Computed values

Ni at the Σ13 (510)[001] STGB in fcc Cu, 1 solute atom per 0.98 nm² / r²SCAN (remark: only its sign was checked against measurements) / change in ideal work of separation per segregant atom, Rice-Wang thermodynamic model, segregant at its most favourable site on either fracture surface (negative if embrittling): -0.01 eV / ΔW$_{sep}$ (solute at its lowest-energy fracture-surface site): 0.00 J m⁻²
AlN (000$\bar{1}$) surface, H-covered, reaction InCH3(g) + H* → InH(CH3)* (insertion in a surface bond) at a surface N atom, H atop 3 of 4 outermost atoms, 1.00 nm² lateral cell / transition-state theory on r²SCAN+rVV10 (remark: not checked against measurements) / lg(r/s⁻¹) per vacant site for reaction from the gas phase at 1100 °C and 1 Torr: 1.7 / lg(r/s⁻¹) per vacant site for reaction from the gas phase at 1350 °C and 1 Torr: 2.0 / lg(r/s⁻¹) per vacant site for reaction from the gas phase at 1600 °C and 1 Torr: 2.2 / base-10 logarithm of the forward reaction rate constant (s⁻¹) from the adsorbed complex at 1100 °C: 8.2 / base-10 logarithm of the forward reaction rate constant (s⁻¹) from the adsorbed complex at 1350 °C: 9.0 / base-10 logarithm of the forward reaction rate constant (s⁻¹) from the adsorbed complex at 1600 °C: 9.6
SiO2 on Si(111) (model 2), Si atom (bonded to 3 Si at 2.36 to 2.37 Å; 0.0 Å from the defect's centre; 0.6 Å into the Si from the interface) at a Si dangling bond (backed by three Si, a centre of the Pb family) (charge -1; 0.6 Å into the Si from the interface) in a stack / PBEsol ΔSCF on HSE06 geometries (remark: atoms' shifts narrowly missed their lab check; one small model of the interface; the frozen core made Si's shifts 12% too large in test molecules) / Si 2p XPS chemical shift from the mean binding energy inside the defect-free silicon: -1.32 eV / silicon 2p chemical shift excluding final-state screening, referred to the average photoemission line inside the Si without the defect: -1.31 eV / screening contribution to the Si 2p binding-energy shift with respect to the average inside the silicon without the defect: -0.01 eV
polar o-phase (Pca21) ZrO$_2$ (011) film with 8 layers of metal ions and vacuum on both sides, polar axis along c, 3 HF adsorbed on each surface per 38 Å² cell / one-shot HSE06 on r²SCAN+rVV10 orbitals and geometries (remark: not checked against measurements; includes the effect of the field from its faces' net charge; the bare film is only metastable) / reaction energy per HF taken up by the bare film (negative if exothermic): -1.805 eV
HZO [Pc, No. 7], substitutional sulfur impurity at the oxygen site, O site, 2 Hf + 1 Zr neighbours at a mean 2.11 Å, net moment 1 μB at charge +3 and 0 μB at charge +2, metastable form at charge +2 / HISS (remark: one charge is never the lowest (negative U); this method missed its lab check) / trap level E$_t$ − E$_v$ (3+/2+): 1.29 eV / trap depth E$_c$ − E$_t$ (3+/2+): 5.21 eV
thermal ALD of NiAl on Al/Ni-terminated NiAl(110) from Ni(iPr-amd)2, then Al(CH3)2Cl, then H2, doses: 10 Pa for 2 s then 100 Pa for 10 s then 100 Pa for 10 s, with 5 s purges, iPr-amd: N,N'-diisopropylacetamidinate / a mean-field microkinetic model on rev-vdW-DF2 (worse than guessing on published processes) (remark: this model missed its lab check; the precursor already loosens a ligand as it lands; the model has no sink for the precursor's carbon, so any that stays limits growth; self-limited growth, off the film's composition, with solid C favoured) / net Al GPC at 300 °C: 8.4 atoms/nm² / net Ni GPC at 300 °C: 4.2 atoms/nm²
HfO2 [Pca21], Sc on Hf's site next to interstitial H, charge -1, spin 1/2, about C1 symmetry, nucleus: O with 4 Hf at 2.11 to 2.27 Å, 2.7 Å from the atom with the most spin / PBEsol on HSE06 geometries (remark: this charge is never the stable one; the electron may be partly the host's own; the sign means little, as η is near 1) / e²qQ/h for ¹⁷O: -1.10 MHz
a single Mg adatom at an A step (with a square microfacet) of Pd(111) / GGA-PBEsol (remark: the same calculation in r2SCAN+rVV10 missed its lab check on metal adatoms) / E$_{ad}$ at the lower side of the step edge (isolated-atom reference, negative = stable): -3.772 eV
cubic yttrium oxide [Ia$\bar{3}$, No. 206], yttrium vacancy adjacent to a substitutional nitrogen impurity at the oxygen site, charge +4, C1 symmetry, local vibrational mode: the 5th highest of 6, mostly of atoms other than the defect's N / r²SCAN (remark: its lab check passed, but had no case like this) / change in harmonic vibrational frequency on ¹⁵N labelling of the ¹⁴N atom of the defect: -1.9 cm^-1
(Mg, Ta) co-doped layered hexagonal GaN with 16.7% Mg and 8.33% Ta on the cation sites, layers held flat, no applied stress, one SQS realization with cell contents Ga$_{36}$Mg$_8$Ta$_4$N$_{48}$ / DFT-LDA (remark: the same calculation in HSE06 missed its lab check) / calculated bandgap (counting any defect levels): 1.24 eV
single Sn atom on free-standing monolayer 1H-MoSe$_2$ with one Se of the top layer substituted by O, relaxed adsorption geometry, approach from above, periodic sheet of 81 atoms / r²SCAN+rVV10 / highest occupied eigenvalue aligned to the electrostatic vacuum potential on the atom's side: -4.30 eV / energy of the lowest unoccupied state referenced to the atom-side vacuum level: -4.01 eV
InGaZnO$_4$ (amorphous, OH coverage 6.9 nm⁻²), reaction O-H* + AlMe2(OiPr) → O-AlMe(OiPr)* + CH4 (first ligand exchange), periodic cell with a 1.16 nm² cross section / transition-state theory on rev-vdW-DF2//r²SCAN+rVV10 (remark: r2SCAN+rVV10 missed its lab check on barriers; one patch of a glass that a learned potential made) / base-10 logarithm of the forward reaction rate constant (s⁻¹) from the adsorbed complex at 100 °C: 4.2 / base-10 logarithm of the forward reaction rate constant (s⁻¹) from the adsorbed complex at 200 °C: 6.1 / base-10 logarithm of the forward reaction rate constant (s⁻¹) from the adsorbed complex at 300 °C: 7.4 / base-10 logarithm of the forward reaction rate constant (s⁻¹) from the adsorbed complex at 400 °C: 8.2